First-principles data

When the gas-phase reaction [In(NMe2)3]2 → 2 In(NMe2)3 is calculated with a collision-limit estimate on ωB97M-V//PBE0-D3(BJ) (remark: not checked against measurements), the log10 of an upper bound on the high-pressure rate constant in s⁻¹ at 200 °C is -1.9, the log10 of an upper bound on the high-pressure rate constant in s⁻¹ at 300 °C is 2.0 and the log10 of an upper bound on the high-pressure rate constant in s⁻¹ at 400 °C is 4.6. When a free-standing (100) film of 6 cation layers cut from brookite (Pbca) TiO2 (indexed on a 9.2 × 5.4 × 5.1 Å cell, at +2% biaxial strain, bare) is calculated with LDA on r²SCAN+rVV10 geometries (remark: not checked against measurements), the γ_surf (mean of both faces, relative to the equally strained crystal) is 1.04 J/m^2 and the absolute value of the vacuum-level discontinuity across the film is 0.00 eV. When the etch step (*Ge)(*Si)(*SiCl)SiCl → the surface without it + SiCl2(g) (SiCl2 leaving, with its neighbour's Cl; Ge in place of one of the site's Si neighbours) on dimer-reconstructed Si(100)-(2×1) surface with each dimer atom capped by one Cl (surface unit cell of 1.18 nm²) is calculated with transition-state theory on HSE06-D3(BJ)//r²SCAN+rVV10 (remark: r2SCAN+rVV10 missed its lab check on barriers; for the first to leave a perfect terrace; the products lie above the transition state), the log10 of the rate coefficient for barrier crossing in s⁻¹ at 25 °C is -67.8, the log10 of the rate coefficient for barrier crossing in s⁻¹ at 250 °C is -32.3 and the log10 of the rate coefficient for barrier crossing in s⁻¹ at 600 °C is -13.4. When a 5-atom Rh nanocluster on a single-layer 1T-SnS2 nanosheet is calculated with r²SCAN+rVV10 (remark: this method missed its lab check; reactions weren't searched for, so a lower one may exist), the energy difference E(surface bonds broken) − E(lowest intact form) is -5.02 eV. When the hydrolytic cleavage of the Si–O bond in aqueous SiF3-OH (associative reaction in pure water with 3 more waters included explicitly) is calculated with ωB97M-V/C-PCM//B3LYP-D4 (remark: this method missed its lab check; in ωB97M-V/SMD it lies below a neighboring minimum, so is no barrier from that side), the ΔG of TS2 vs. separated reactants (H transfer, 25 °C) is 14.1 kJ mol⁻¹. We ran harmonic transition-state theory on optB88-vdW//rev-vdW-DF2 on the reaction H2* + Br* → HBr* + H* on N-terminated ε-TaN(10-11) (remark: the same calculation in rev-vdW-DF2 missed its lab check on barriers; the barrier may be too low, as DFT didn't follow the whole path; a reactant or product has no intact minimum) and found that its 300 °C reverse rate constant per site at unit coverages, log10(k/s⁻¹) is 2.9. When the hcp Ru(0001) / 3 atomic planes of Ta-terminated WC-type TaN(0001) / hcp Ru(0001) junction (films in order from the bottom, supercell of 16/13/16 surface cells, strained ≤ 1.4% to match, close-packed rows of each film at 14° then 14° to those of the film below) is calculated with PBEsol + Landauer transport (remark: the same calculation in r2SCAN missed its lab check on sharp joins of pure metals; an idealized interface; a layer is distorted or partly rebuilt; a lower structure may exist), the area-normalized resistance is 1.10 fΩ m², the R̄ is 64.8 % and the Landauer conductance divided by cross-sectional area is 0.5892 ×10¹⁵ S/m². When a C atom (in C2H7NSi; bonded to 3 H and N; one of 2 alike) of the adsorbed product of the step O-SiH(NMe2)2* + H → O-SiH(NMe2)* + HNMe2 (earlier: SiH(NMe2)3 binds at O-H and loses NMe2 as HNMe2) on α-cristobalite SiO2(101) with 4.9 single silanols per nm² (coverage 0.61 per nm²) is calculated with HSE06 ΔSCF on r²SCAN+rVV10 geometries (remark: not checked against measurements; the product may have lower forms), the C 1s CLS (ref.: C bonded to 3 H and N in SiH(NMe2)3 gas) is 0.27 eV. When the gas-phase ion-pair formation e⁻ + Hf(NH2)(NMe2) → Hf(NMe2)⁺ + NH2⁻ + e⁻ is calculated with PBE0-D3(BJ)//ωB97X-D3(BJ) (remark: not checked against measurements), the thermochemical onset at 0 K is 9.69 eV. We ran r²SCAN+rVV10 on HF on clean Pd(111) (intact molecule, surface coverage 0.95 nm^-2) (remark: this method missed its lab check) and found that its electronic adsorption energy ΔE_ads, exothermic negative is -0.27 eV. We ran rev-vdW-DF2 on a single substitutional Cl impurity in the surface plane of W(110) (Cl moves off-site on relaxation) and found that its vertical offset of Cl above the highest atoms of the clean substrate is 1.52 angstrom, its Cl displacement from the ideal lattice site is 2.02 angstrom, its distance between Cl and the closest W atom is 2.45 angstrom, its Bader charge of the chlorine atom is -0.61 e and its maximum relaxation distance of any host atom is 0.09 angstrom. We ran PBEsol on HSE06 geometries on a V_{Zr} center in zircon (ZrSiO4) (charge +1, spin 1/2, about C1 symmetry, nucleus: O with 1 Si at 1.60 Å and 2 Zr at 2.15 to 2.30 Å, 2.76 Å from the atom with the most spin) (remark: the state is in doubt) and found that its isotropic ¹⁷O hyperfine constant A_iso is -0.32 MHz, its axial component of the ¹⁷O hyperfine tensor, (A∥ − A_iso)/2 is -6.37 MHz, its ¹⁷O C_Q is -2.16 MHz and its ∫(ρ↑ − ρ↓) dV over the atom's Voronoi cell is 0.038 electrons. We ran LC-ωPBE-D3(BJ)/SMD//B3LYP-D4 on Si–O bond cleavage in Si(OH)3-OGa(OH)2(H2O) (gallium silicate cluster model) by HF with H3O⁺ in aqueous solution (3 more waters included explicitly, 1 mol dm⁻³ etchant with its components already associated, proceeds associatively) (remark: this method missed its lab check; includes the metal's uptake of water; the metal may hold too few waters; forms with a further bridge, which can be much lower, were left out) and found that its Gibbs free energy change for forming the third intermediate (adduct) from the isolated reactants at 25 °C is 4.5 kJ mol⁻¹, its ΔG of adduct intermediate IM4 with respect to the separate reactants at 25 °C is -10.8 kJ mol⁻¹, its G(TS5, Si–O cleavage) − G(separated reactants) at 25 °C is 6.2 kJ mol⁻¹ and its ΔG(separated reactants → product complex) at 25 °C is -21.0 kJ mol⁻¹. When a free pair of neutral sodium atoms (lowest electronic state obtained, classical binary collision, repulsive part of the potential only, energy in the centre-of-mass frame) is calculated with scalar-relativistic MP2 (remark: not checked against measurements), the diffusion cross-section Q⁽¹⁾ at E = 100 eV is 2.30 Å², the diffusion cross-section Q⁽¹⁾ at E = 300 eV is 1.17 Å², the diffusion cross-section Q⁽¹⁾ at E = 1000 eV is 0.468 Å² and the diffusion cross-section Q⁽¹⁾ at E = 3000 eV is 0.186 Å². When Ti(NH3)Br4 adsorbed on N/Ti-terminated TiN(100) is calculated with RPBE//rev-vdW-DF2 (remark: the same calculation in rev-vdW-DF2 missed its lab check), the formation energy referenced to solid Ti and gas-phase HBr, NH3 and H2 is -7.18 eV. We ran DFT-HSE06 on Y/Nb co-doped tetragonal ZrO2 (P42/nmc) with 6.25% Y and 6.25% Nb on the cation sites (cell and ions relaxed to zero stress, single Zr28Y2Nb2O64 SQS cell) (remark: not checked against measurements) and found that its shortest axis of the pseudocubic unit cell is 5.083 angstrom, its length of the middle pseudocubic axis is 5.096 angstrom and its long-axis lattice parameter of the pseudocubic cell is 5.208 angstrom.